Calculated properties

[rev-vdW-DF2] the reaction MoCp(CO)(NO)* → MoCp(NO)* + CO* on Mo(111) (remark: a reactant or product has no intact minimum; further bonds break past the saddle): Mo-C bond length in the transition state (breaking bond) = 2.60 Å, abs(ν_imag) at the TS, rigid slab = 95 cm⁻¹, net Bader charge of the adsorbate at the transition state = -2.86 e, ZPE difference between transition state and initial state = -0.16 eV
[rev-vdW-DF2] reaction MoCp2* → Mo(Cp)* + (Cp)* on Si-terminated Mo3Si(110): Mo-C bond length in the transition state (breaking bond) = 2.75 Å, abs(ν_imag) at the TS, rigid slab = 48 cm⁻¹, net Bader charge of the adsorbate at the transition state = -0.13 e, ZPE difference between transition state and initial state = 0.03 eV